Calculated properties

Task: estimate the HSE06 ΔSCF on r2SCAN+rVV10 geometries result for an I atom (bonded to 2 Hf of the surface) of reacted SiI4 (split into I3Si (on Hf and O) and I (on Hf)) on bare monoclinic HfO2(-111) (coverage 0.76 per nm²) (remark: not checked against measurements; other products may be lower).
Answer: EB(I 3d5/2) − EB(I 3d5/2, I bonded to Si in SiI4 gas) -2.57 eV

Q: What does r2SCAN ΔSCF on r2SCAN+rVV10 geometries give for an I atom (bonded to Si; accepting an H bond from O) of intact adsorbed SiH2I2 on hydroxylated wurtzite ZnO(0001) (5.6 bridging OH/nm²) (at a coverage of 0.92/nm²) (remark: not checked against measurements; the slab has an unscreened polarization field; at best metastable, as a reacted form is lower; a bond of the surface opens)?
A: The EB(I 3d5/2) − EB(I 3d5/2, I bonded to Si in SiH2I2 gas) is -4.83 eV, the initial-state term of ΔEB(I 3d5/2) relative to I attached to Si in SiH2I2 gas is -3.42 eV and the final-state component ΔE_final of the I 3d5/2 shift from I bonded to Si in SiH2I2 gas is -1.41 eV.